First-principles data

SrHfO3(001) with a Co2MnSi(110) overlayer | r2SCAN+rVV10 (remark: this method failed a lab check: work of separation) | work of separation W_sep: 1.55 J m-2
NiSi2(110) contact to GaP(110) | r2SCAN+rVV10 with HSE06 band edges (remark: this method failed a lab check: a barrier's change between two metals on one substrate) | electron injection barrier: 1.05 eV | hole injection barrier: 1.16 eV
Fm-3m CaF2(110) on Pnma YAlO3(100), fit 2 | r2SCAN+rVV10 with HSE06 band edges | valence band lineup (CaF2 measured from YAlO3): -1.67 eV | conduction band lineup (CaF2 measured from YAlO3): 0.471 eV
Sn(110) contact to monoclinic HfO2(111) | r2SCAN+rVV10 with HSE06 band edges (remark: this method failed a lab check: a barrier's change between two metals on one substrate) | electron injection barrier: 1.79 eV | hole injection barrier: 3.88 eV